Calculations on Pt$_{4}$CuAl$_{3}$ (P4/mmm) with r²SCAN yield a formation energy of -0.9 eV per atom.

Calculations on TiAl$_{2}$ (Cmcm) with LAK yield a formation energy of -0.4 eV per atom.

With SevenNet-l3i5 (machine-learned potential), we obtain for Ga3Al2N4As (Cm) a formation energy of -0.6 eV per atom.

With SCAN+rVV10, we obtain for SrPb$_{2}$SnO (P4/mmm) a formation energy of -0.9 eV per atom.

With PBEsol, we obtain for W$_{2}$Cu (P-3m1) a formation energy of 0.3 eV per atom.

Calculations on SrAuPtSi$_{2}$ (I-4m2) with r²SCAN yield a formation energy of -0.7 eV per atom.

Calculations on SnPt3Te8 (C2/m) with OFR2 (remark: doubtful: it includes the strain energy of another functional's geometry) yield a formation energy of -0.4 eV per atom.

With LDA, we obtain for Ca$_{2}$S$_{3}$O$_{3}$ (C2) a formation energy of -1.7 eV per atom.

Calculations on In$_{2}$AlSb$_{3}$ (Cm) with HSE06 yield a formation energy of 0.0 eV per atom.

Calculations on Cs$_{4}$Cu$_{2}$AuAg (Pmm2) with MACE-MPA-0 (machine-learned potential) yield a formation energy of 0.1 eV per atom.

With PBEsol, we obtain for NaLi$_{2}$SeCl (I4mm) a formation energy of -1.4 eV per atom.

With r²SCAN, we obtain for NiCd (Pnma) a formation energy of 0.1 eV per atom.

With PET-MAD-S 1.6 (machine-learned potential), we obtain for Ga$_{5}$B$_{3}$P$_{8}$ (R3m) a formation energy of -0.3 eV per atom.

Calculations on Rb4AuBr3 (Cmmm) with r²SCAN+D4 yield a formation energy of -1.6 eV per atom.

Calculations on In$_{2}$Ga$_{2}$N$_{3}$Sb (R3m) with LDA (remark: doubtful: it includes the strain energy of another functional's geometry) yield a formation energy of -0.1 eV per atom.

With PET-OMAD-S (machine-learned potential), we obtain for Sr$_{2}$SH$_{2}$ (P-3m1) a formation energy of -1.2 eV per atom.

Calculations on Rh$_{2}$CoNi (C2/m) with LDA (remark: doubtful: it includes the strain energy of another functional's geometry) yield a formation energy of 0.1 eV per atom.

With PBEsol, we obtain for SrCa$_{2}$Zn$_{2}$P$_{4}$ (C2/m) a formation energy of -0.9 eV per atom.

With HSE06, we obtain for YSbO$_{3}$ (R3m) a formation energy of -2.5 eV per atom.

With RPA@r²SCAN, we obtain for iridium diboride (IrB$_{2}$) (Pmmn) a formation energy of 0.0 eV per atom.

With WC, we obtain for Ga$_{2}$Al$_{2}$As$_{3}$Bi (Fmm2) a formation energy of -0.2 eV per atom.

With MACE-MPA-0 (machine-learned potential), we obtain for Ni4AgIn (Cmmm) a formation energy of 0.1 eV per atom.

With r²SCAN+D3(BJ), we obtain for Ti$_{2}$NbSn (Fm-3m) a formation energy of -0.3 eV per atom.

Calculations on RbCd2BO3BrCl (R3) with rSCAN (remark: doubtful: it includes the strain energy of another functional's geometry) yield a formation energy of -1.8 eV per atom.

Calculations on TiTaMoRh (F-43m) with PBEsol yield a formation energy of -0.5 eV per atom.

Calculations on HfVF$_{6}$ (Fm-3m) with PBEsol yield a formation energy of -3.3 eV per atom.

Calculations on TiZnAl (Immm) with PBEsol yield a formation energy of -0.3 eV per atom.

Calculations on BaCa3ZnAg (Imm2) with r²SCAN+SOC (remark: doubtful: it includes the strain energy of another functional's geometry) yield a formation energy of -0.2 eV per atom.

Calculations on La2PdGa (P4/mmm) with PET-OMat-S (machine-learned potential) yield a formation energy of -0.6 eV per atom.

Calculations on W$_{3}$GeSi$_{2}$ (P4/mmm) with HSE06 (remark: doubtful: it includes the strain energy of another functional's geometry) yield a formation energy of 0.3 eV per atom.

Calculations on Y$_{3}$Bi$_{5}$O$_{4}$ (C2) with PBEsol yield a formation energy of -1.5 eV per atom.

Calculations on BaLaCu$_{4}$ (P6/mmm) with r²SCAN yield a formation energy of -0.1 eV per atom.